formula; space group; theory; formation enthalpy [eV per atom]; experiment
CuScO2; R3m; DFT-PBEsol; -2.09; -
Ni2PdRuGe4; #6; DFT-PBE; -0.26; -
ZnPtTi4; #12; DFT-PBEsol; -0.45; -
niobium pentachloride (NbCl5); #71; PBE+D3(BJ); -0.94; NbCl5 (monoclinic, C2/m): formation enthalpy -797.5 kJ/mol, or -1.378 eV/atom (298 K)
Ge2Sc2STe4; #8; DFT-PBEsol; -0.75; -
matlockite-type BaFBr; -; DFT-PBEsol; -3.20; -
Ti2Rh5Co2Al5; P4mm; DFT-PBEsol; -0.87; -
Sn2Ag3Ni3; #115; DFT (LDA); -0.03; -